Calculated properties

CaSi$_2$ (space group R$\bar{3}$m, No. 166), Ca-rich by 0.2 at.% | PBEsol + dilute-defect thermodynamics (remark: the same calculation in r2SCAN missed its lab check on diffusion in compounds; a lower path may exist) | E$_a$,eff for V_Ca-mediated diffusion along [001] at 300 °C (formation + migration): 7.80 eV | E$_a$,eff for V_Si-mediated diffusion along [001] at 300 °C (formation + migration): 4.63 eV | total effective activation energy along c for diffusion by vacancy pairs (divacancies) at 300 °C, formation plus migration: 6.13 eV | apparent activation energy for diffusion parallel to c by the Ca interstitial mechanism at 300 °C, formation and migration energies combined: 4.90 eV
CaSi (space group Cmcm, No. 63), Si-rich by 0.2 at.% | r2SCAN + dilute-defect thermodynamics (remark: this method missed its lab check on diffusion in compounds; uses lower magnetic states in which it wasn't relaxed) | E$_a$^eff (V_Ca, a axis, 300 °C), formation + migration: 1.52 eV | Q$_{eff}$ (E$_f$ + E$_m$) for diffusion via Ca interstitials, ∥ a, 300 °C: 5.78 eV
CaAl$_4$ (space group I4/mmm, No. 139), Al-rich by 0.2 at.% | r2SCAN + dilute-defect thermodynamics (remark: this method missed its lab check on diffusion in compounds; a lower path may exist) | effective activation energy for Ca-vacancy-mediated diffusion in the basal plane at 300 °C (formation + migration): 2.82 eV | apparent basal-plane diffusion activation energy at 300 °C, Al antisite–vacancy complex mechanism, formation plus migration: 1.84 eV | effective activation energy for divacancy-mediated diffusion in the basal plane at 300 °C (formation + migration): 2.50 eV | E$_a$,eff(Ca_i, basal, 300 °C), formation + migration: 6.01 eV